DFT results

r²SCAN+rVV10 gives Tl2Mn3S4 in Ibam a magnetic moment of 0.0 μB per atom. r²SCAN+rVV10 predicts that VNaCs<sub>2</sub>I<sub>6</sub> in #12 (remark: the magnetic order is undecided) has a magnetic moment of 0.0 μB per atom.